First-principles data

compound  space group  theory  optical birefringence at a wavelength of 193 nm based on the HSE06 electronic structure  HSE06 refractive index at 193 nm
Pb2FeOsO6  I4mm, #107  HSE06  0.049  2.46
BaLaFeO4  I4mm, #107  HSE06  0.109  2.22
molybdic oxide  Pc, #7  HSE06  0.644  1.68